Calculated properties

| Crystal | Symmetry | Method | Γ-point frequency of the computational cell's topmost phonon branch [1/cm] | ΔH_mix relative to Ca₃SiO (Imma) and Ca₃GeO (Imma) [meV/atom] |
|---|---|---|---|---|
| orthorhombic Ca₁₂SiGe₃O₄ | Pmm2 | SevenNet-0+D3(BJ) (machine-learned potential) | 375.9 | -1.446 |